{"formula": "osmium monosilicide", "sg": "Pm-3m", "case": "freestanding [100]-oriented nanowire, 1.52 nm in diameter,, 42-atom Os21Si21 repeat unit, axial transport at 300 K", "xc": "PBEsol + non-self-consistent spin-orbit coupling on rescaled r2SCAN geometries", "remark": "not checked against measurements", "ballistic conductance [G₀]": 13.9, "ballistic conductance per cross-sectional area [×10¹⁵ S/m²]": 0.593, "ratio to the bulk's ballistic conductance per area": 1.67, "ratio to the bulk's conductivity (at the same constant relaxation time)": 0.848}